Calculations on thermal ALD of Ir on Ir(211) using Ir(acac)(CO)2 and O3 (doses: 10 Pa for 2 s then 100 Pa for 10 s, with 5 s purges, acac: acetylacetonate) with a mean-field microkinetic model on optB88-vdW//rev-vdW-DF2 (worse than guessing on published processes) (remark: this model missed its lab check; every site acts as a step edge in the model; the precursor already loosens a ligand as it lands; the model has no sink for the precursor's carbon, so any that stays limits growth; unlimited, CVD-like growth from an endless supply of gas, with solid C favoured) yield a net Ir growth per cycle (300 °C) of 7.9 atoms/nm².